diamond cubic Si [Fd-3m], C on Si's site next to interstitial N, net spin 0 μB at charge +1 and 1 μB at charge 0 by HSE06 -> ΔQ in the one-dimensional configuration coordinate diagram (+1/0) 1.77 amu^½ Å, maximum displacement of any atom between the q = +1 and q = 0 geometries 0.31 angstrom
fluorinated ($\bar{1}$11) face of monoclinic-phase HfO$_2$ carrying 18.3 fluorine atoms per square nanometer, C atom (bonded to O and 2 C; one of 2 alike) of intact adsorbed acetylacetone (enol), θ = 0.76 nm⁻² by PBEsol ΔSCF on r²SCAN+rVV10 geometries (remark: not checked against measurements; the surface is metastable, as it has a lower form; a bond of the surface opens) -> ΔE$_B$(C 1s) relative to C bonded to O and 2 C in the free Hacac molecule, C–O 1.25 Å, C–C 1.43–1.50 Å 1.82 eV
free-standing (101) slab of polar orthorhombic (Pca21) ZrO$_2$ with 6 cation layers, c-axis polarization, 37 Å² cell, 3 H$_2$O added to each surface, 1 H⁺ relocated from the positively poled to the negatively poled surface by r²SCAN+rVV10 (remark: not checked against measurements; sensitive to the arrangement of H; the k-mesh can miss a band edge) -> ionization energy (IE) of the surface toward which the polarization points 5.55 eV, E$_{ea}$ (positively polarised face) 1.07 eV, χ (P⁻ surface) 1.40 eV
gaseous TiCl3(OAc), name: (acetato)trichlorotitanium by CCSD(T)//ωB97X-D3(BJ) (remark: not checked against measurements) -> vertical ionization energy 11.18 eV, IP_ad 10.32 eV